Calculated properties

We ran GGA-PBEsol on a N-on-O substitution (next to 2 Ge and 1 Si) in GeSiO4 in P-42_1m, tetragonal (with 3.12% nitrogen) (remark: doubtful) and found that its highest spin magnetic moment among all atomic sites is 0.518 Bohr magnetons.